DFT results

PBEsol (partly with r²SCAN force constants) + T-matrix and Boltzmann transport predicts that the point defect W_i in 4H-CSi (4H, charge q = 0, n_def = 1 × 10²⁰ cm⁻³, isotropic average) (remark: the same calculation in r2SCAN missed its lab check; from a small supercell, whose images affect the defect strongly; the force constants are rough) has a κ_lat at 300 K with boundary scattering (L = 20 nm) of 19.1 W m-1 K-1, a κ_lat at 300 K with boundary scattering (L = 100 nm) of 32.8 W m-1 K-1 and a κ_lat at 300 K with boundary scattering (L = 1000 nm) of 47.5 W m-1 K-1.